Calculated properties

Calculations on Ni3V2O8 (Cmce) with TM (remark: doubtful: it includes the strain energy of another functional's geometry) yield a formation energy of -1.7 eV/atom.
With r2SCAN+rVV10, we obtain for the (10-10) surface of Ca2Au6Sb (P-3m1) (22.0 Å film) a calculated band gap of 0.0 eV.
Calculations on the (100) surface of Rb2CuAuCl2Br4 (I4/mmm) (14.8 Å film) with HSE06 (remark: doubtful: it includes the strain energy of another functional's geometry) yield a surface energy of 0.1 J/m2.
Calculations on an isolated sheet of orthorhombic CrAlSe3 (Cmc21) (layer count 1) with r2SCAN+rVV10 yield a cleavage energy of 0.3 J/m2.
Calculations on hexagonal TiTaAl (P63/mmc) with EAM (force field) yield a bulk modulus of 113 GPa.
Calculations on tetragonal RbK2OsO4 (I-4m2) with r²SCAN yield a volume of 18 Å³/atom.
With HSE06, we obtain for tetragonal Sr4Mg2In6Al7Cd (P-42m) (widely separated impurity pair) a density of states within about 0.4 eV of the Fermi level of 0.234 states/eV per atom.
With r²SCAN, we obtain for SnSi4C (Cm) a density of states within about 0.4 eV of the Fermi level of 0.116 states/eV per atom.
With PET-MAD-S 1.6 (machine-learned potential), we obtain for tetragonal MgHfPt2Sb2 (I-42d) a lowest optical phonon at the zone centre (negative if imaginary) of 66.96 cm⁻¹.
Calculations on Pt substituting for Al (site 4 of 7) in MoAl4 (Cm) (1 in 24) with optB88-vdW (remark: doubtful: it includes the strain energy of another functional's geometry) yield a substitution energy of -0.9 eV.
Calculations on Al substituting for Zn in Mg5Zn (Pmmm) (1 in 12) with HSE06 yield a substitution energy of 0.2 eV.
With HSE12, we obtain for a sheet of InGaSe3 (P21/m) (4 layers) a calculated smallest direct gap of 2.060 eV.